DFT results

DFT-PBEsol predicts that a (001) film of Nb2VC2 (about 11 Å thick (on the ordered crystal's own axes), with W for the outermost V) has an average nearest-neighbour interatomic distance of 2.025 angstrom, a thickness between the outermost atoms of 9.766 angstrom and a substituent–host nearest-neighbor distance in the film of 1.936 angstrom. vdW-DF gives Pd3Ag2Sn [Cmmm] (remark: doubtful: it includes the strain energy of another functional's geometry) an E_f of -0.17 eV atom⁻¹. DFT-PBEsol gives Cs2Rh2NiS4 [Fmmm] a lowest optical phonon frequency at Γ (imaginary shown as negative) of -116.5 cm⁻¹. MEAM (force field) gives the (10-10) surface of Co5Ni [P-62m] (11.1 Å film) a surface formation energy of 2.04 J/m^2.